First-principles data

formula  symmetry  case  functional  Sharvin conductance per unit area through the (0001) plane [×10¹⁵ S/m²]  Sharvin conductance per unit area through the (10-10) plane [×10¹⁵ S/m²]  Sharvin conductance per unit area through the (11-20) plane [×10¹⁵ S/m²]  Sharvin conductance per unit area through the (10-11) plane [×10¹⁵ S/m²]
Sn3AuNa2  P63/mmc  r²SCAN geometry  HSE06  0.0986  0.0980  0.102  0.0961